TiZrPb$_2$O$_6$ (R3m) by PBEsol -> formation energy -2.45 eV/atom
CsNO (Amm2) by PBEsol -> formation energy -0.30 eV/atom
TiHfSe$_3$Te, nanosheet by PET-OMat-S (machine-learned potential) -> formation energy -1.10 eV/atom
Mn$_5$NaO$_8$ (Pmna) by PBE+U -> formation energy -1.97 eV/atom
TaAlYKO$_6$ (P4mm) by MACE-MPA-0 (machine-learned potential) -> formation energy -3.03 eV/atom
ZnHgMgS$_3$ (P3m1) by PBE (remark: doubtful: it includes the strain energy of another functional's geometry) -> formation energy -0.58 eV/atom
Eu2Ag2Cd (P4/mbm) by PBE+U -> formation energy -0.32 eV/atom
Cu5Ta3 (P-6m2) by PBEsol -> formation energy 0.36 eV/atom
Al$_2$PbCGe (P3m1) by PBE -> formation energy 0.17 eV/atom
Sr$_2$Br$_3$I (P$\bar{6}$m2) by LDA -> formation energy -2.09 eV/atom
SnZrGe2O8 (Pmm2) by MACE-MPA-0 (machine-learned potential) (remark: doubtful: it includes the strain energy of another functional's geometry) -> formation energy -1.98 eV/atom
orthorhombic NbTa$_{5}$IrPt (Pmm2) by vdW-DF-cx -> formation energy -0.45 eV/atom
Ti$_2$HfBa$_3$O$_9$ (Amm2) by LAK (remark: doubtful: it includes the strain energy of another functional's geometry) -> formation energy -3.54 eV/atom
Ga$_2$In$_4$SbAs$_5$ (C2) by PBE+D3(BJ) -> formation energy -0.17 eV/atom
Bi2PbSnO6 (R-3) by MACE-MPA-0 (machine-learned potential) -> formation energy -1.43 eV/atom
TaZrC$_2$ (R$\bar{3}$m) by r2SCAN (remark: doubtful: it includes the strain energy of another functional's geometry) -> formation energy -0.92 eV/atom
rhombohedral In$_2$O$_3$ by rSCAN (remark: doubtful: it includes the strain energy of another functional's geometry) -> formation energy -1.87 eV/atom [experimental value: formation enthalpy -925.92 kJ/mol, or -1.9193 eV/atom (α, 298 K)]
YSc2N3 (P21/m) by PET-OMat-S (machine-learned potential) -> formation energy -1.86 eV/atom
AlNiCoTi (P4mm) by r2SCAN (remark: doubtful: it includes the strain energy of another functional's geometry) -> formation energy -0.54 eV/atom
Ru2Co2NiSi10 (Cm) by MACE-MPA-0 (machine-learned potential) -> formation energy -0.40 eV/atom
CuNa$_2$O$_2$ (Immm) by optB88-vdW (remark: doubtful: it includes the strain energy of another functional's geometry) -> formation energy -1.27 eV/atom
Ni4TbC4 (P4_2/nmc) by PBE -> formation energy 0.19 eV/atom
GaY$_5$N$_6$ (P$\bar{6}$m2) by PBEsol -> formation energy -1.40 eV/atom
AlIrBi$_2$O$_6$ (P4/mmm) by MACE-MPA-0 (machine-learned potential) -> formation energy -1.41 eV/atom
PbSnSb2 (P-6m2) by WC (remark: doubtful: it includes the strain energy of another functional's geometry) -> formation energy 0.14 eV/atom
WTaO$_4$ (P$\bar{6}$m2) by PBEsol (remark: doubtful: it includes the strain energy of another functional's geometry) -> formation energy -2.22 eV/atom
CdSiCSe (P3m1) by MACE-MPA-0 (machine-learned potential) -> formation energy 0.46 eV/atom
ZrHfSr$_2$O$_6$ (P4/mmm) by PBE -> formation energy -3.32 eV/atom
G-phase Ni$_{16}$Ti$_6$Ge$_7$ by PBE -> formation energy -0.49 eV/atom
PbSn$_2$Si$_5$ (Cmm2) by r2SCAN -> formation energy 0.23 eV/atom
GaAlNBi (Pmm2) by rSCAN -> formation energy -0.13 eV/atom
ReWSe2Te2 (P-6m2) by PBE (remark: doubtful: it includes the strain energy of another functional's geometry) -> formation energy -0.01 eV/atom